Simulation summary

Si(111) with one H on each top Si atom, etch step (*Si)3SiH + HBr(g) → (*Si)3SiBr + H2(g) (HBr replacing H), surface area of 1.15 nm² per cell by transition-state theory on HSE06-D3(BJ)//r2SCAN+rVV10 (remark: r2SCAN+rVV10 missed its lab check on barriers) => log10 of the rate in s⁻¹ at which a free site reacts over the barrier with the gas at 1 Torr, 25 °C -14.8, log10 of the rate in s⁻¹ at which a free site reacts over the barrier with the gas at 1 Torr, 250 °C -7.1, log10 of the rate in s⁻¹ at which a free site reacts over the barrier with the gas at 1 Torr, 600 °C -2.9, base-10 logarithm of the forward rate constant in s⁻¹ at 25 °C, with the adsorbed state as the initial state -8.4, base-10 logarithm of the forward rate constant in s⁻¹ at 250 °C, with the adsorbed state as the initial state 0.4